First-principles data

Ba<sub>3</sub>Se<sub>9</sub>Ti<sub>2</sub>Zr in P4mm, tetragonal
functional: r2SCAN meta-GGA
average volume per atom: 27.1 Å³/atom